{"formula": "rhombohedral Ca3Pb2Bi2O12 (calcium lead bismuth oxide)", "sg": "R-3, no. 148", "xc": "DFT (r2SCAN)", "mean atomic volume [Å³ per atom]": 14.4}